Calculated properties

According to LAK, Nb₂C (diniobium carbide) [Pnma, No. 62] (r2SCAN structure, axes b < c < a) has a Fermi velocity averaged over the Fermi surface of 4.30 ×10⁵ m/s.

At the r²SCAN level, an O atom (bonded to 4 In; 3.55 Å from the defect) at interstitial H (charge -1; as a hydroxyl; nearest metals Zn at 2.3 Å, In at 2.5 Å, In at 2.6 Å, In at 2.8 Å and In at 2.8 Å) in amorphous In-Zn oxide (In:Zn = 1:1) (remark: such values missed their lab check; a learned potential made the glass; metals trap two of the electrons, and in HSE06 such forms are almost never as stable as charge +1; includes a lasting rearrangement of the glass) shows a ¹⁷O C_Q of -3.72 MHz and a quadrupole asymmetry parameter η of 0.73.

According to r²SCAN, substitutional Sc on the Al site at the Al₃Sc(111)/Ti(0001) coincidence interface (one antisite atom per 0.87 nm², matched at 1:4 surface cells, rotated by 0°, Ti strained by -1.6% and -1.6%) (remark: not checked against measurements; an idealized interface, with no sites tried inside the Ti; the conductor would break within itself first) has a surface segregation energy E_seg^surf relative to the antisite in bulk Al₃Sc, antisite on the Al₃Sc fracture surface (negative if bound) of -0.67 eV.

At the r²SCAN level, a substrate-free layer, 0.63 nm thick, parallel to the (0001) plane of VSi₂ (vanadium disilicide) [P6₂22, No. 180] (3 atomic layers, 300 K, current along [11-20]) (remark: not checked against measurements; magnetic here, unlike the bulk, perhaps spuriously) shows a ballistic Landauer conductance per width of 1.94 G₀/nm, a G_ballistic/A of 0.237 ×10¹⁵ S/m², a Sharvin conductance per unit area relative to the bulk value of 0.582, a conductivity relative to bulk at the same constant relaxation time of 0.918 and a relative contribution of the majority spin channel to the total ballistic conductance of 35 %.

At the ωB97M-V//r2SCAN+rVV10 level, the etch step *NH2 + *NH → *N + NH3(g) (NH3 forming from NH2 and a neighbouring NH; once the site has reacted with 3 HF) on bare (10-10) facet of AlN (0.93 nm² cell) (remark: not checked against measurements; a better way to the gas may need less; the initial surface may have a lower form) shows an overall activation energy with desorption included, taken as the largest climb from any state to a later one of 4.92 eV.

According to LDA, perovskite SrTiO3 ((111) film at -0.5% biaxial strain, space group P-1, pseudocubic axes a ≤ b ≤ c, single domain at 0 K and fixed strain) (remark: the same calculation in r2SCAN+rVV10 missed its lab check; functionals disagree on whether it's polar; omits the quantum motion that keeps real SrTiO3 non-polar) has a cross-plane relative permittivity εr from the D–E chord between ±1 MV/cm of 218, an induced OOP polarization at a bias field of 1 MV/cm of 19.18 μC cm⁻² and an ESD (1 MV/cm, field normal to film) of 7.47 J/cm³.

At the r2SCAN+rVV10 level, the hydroxyl-covered (111) facet of bixbyite-structured In₂O₃ carrying 3.4 bridged OH groups per square nanometer, after taking up 0.6 HF per square nanometer (1.78 nm² cell) (remark: from a provisional projection) shows a baseline mean ICOHP per surviving In–O back bond, prior to modification, surface In that goes on to bond 1 added F of -3.73 eV and an avg. ICOHP (In–O back bonds, intact), after modification, surface In bound to 1 added F of -3.29 eV.

According to ωB97M-V//PBE0-D3(BJ), the gas-phase reaction AsH2(nPr) → AsH2 + nPr has a BDE_298 of 253.6 kJ/mol, a Gibbs free energy change of the reaction at 298 K and 1 bar of 200 kJ/mol, a Gibbs free energy change of the reaction at 500 K and 1 bar of 164 kJ/mol and a Gibbs free energy change of the reaction at 700 K and 1 bar of 127 kJ/mol.

According to HSE06 ΔSCF on r2SCAN geometries, a Ga atom (neighbours O at 1.80, 1.83 and 1.86 Å; H at 1.65 Å; nearest metal Ga at 2.89 Å; 1.61 Å from the defect) at an O vacancy holding one H (charge -1; as H on metal; the missing O was bonded to 1 In and 2 Ga; nearest metals Ga at 1.6 Å, Ga at 2.2 Å, In at 2.5 Å, Ga at 2.7 Å and Ga at 3.5 Å) in amorphous InGaZnO_x (In/Ga/Zn molar ratio 2/3/1) (remark: not checked against measurements; a learned potential made the glass; it may ionize in a larger cell; metals trap two of the electrons, and in HSE06 such forms are almost never as stable as charge +1; without the cell's charged background, about 0.2 eV higher per unit of positive charge) has a Ga 2p core-level binding energy shift relative to the Ga average in the defect-free film of -0.06 eV.

At the PBEsol on r2SCAN geometries level, Ni migration by the vacancy mechanism in WC [P-6m2] (on C's site, paired with a vacancy of C, rich limits set by the pure elements or spontaneous vacancies, ignoring other compounds) (remark: the same calculation in r2SCAN missed its lab check; diffusion in real samples may be far faster) shows a diffusion activation energy at the equilibrium vacancy concentration under W-rich conditions of 4.26 eV and a diffusion activation energy at the equilibrium vacancy concentration under C-rich conditions of 4.75 eV.

At the HSE06 ΔSCF on r2SCAN+rVV10 geometries level, a Si atom (in C3H7Cl2Si; bonded to C and 2 Cl, and to O of the surface) of the adsorbed product of the step O-H* + Si(nPr)Cl3 → O-Si(nPr)Cl2* + HCl on (101) face of alpha-cristobalite SiO₂ carrying 4.9 hydroxyls per square nanometre as single silanols (coverage 0.61 per nm²) (remark: its lab check passed, but had no case like this; the product may have lower forms) shows a binding energy Eb of the silicon 2p3/2 level with respect to the vacuum level of the surface without adsorbates (calibrated to one measured line) of 108.57 eV and an EB(Si 2p3/2) − EB(substrate Si 2p3/2) of -0.12 eV.

According to r²SCAN, antipolar orthorhombic (Pbca) ZrO2 with Gd on 6.25% of the cation sites and compensating vacancies on 1.56% of the O sites (clamped to the polar phase's (111) plane at -1% biaxial strain, in its own lowest orientation, one quasi-random Zr30Gd2O63 cell) (remark: not checked against measurements; 4f levels left out) has a computed band-gap energy (counting any defect levels) of 3.9 eV.